First-principles data

| crystal | space group | theory | result | observed |
|---|---|---|---|---|
| Ir2Si3S3 | R-3 | r²SCAN+rVV10 | mass per unit volume 6.93 g/cm3; E$_{compound}$ − E$_{competing}$ phases -1 meV/atom; cohesive energy per atom 5.59 eV/atom | - |
| MgZnTeSe | R3m, No. 160 | r²SCAN+rVV10 | mass per unit volume 4.51 g/cm3; E$_{compound}$ − E$_{competing}$ phases 38 meV/atom; cohesive energy per atom 3.14 eV/atom | - |
| lanthanum(III) tungstate (La$_2$W$_3$O$_{12}$) | C2/c, No. 15 | r²SCAN+U | mass per unit volume 6.55 g/cm3; E$_{compound}$ − E$_{competing}$ phases 1 meV/atom | density 6570 kg/m³ |
| SbTeSe | C2/m, No. 12 | r²SCAN+D4 | mass per unit volume 5.90 g/cm3; E$_{compound}$ − E$_{competing}$ phases 48 meV/atom | - |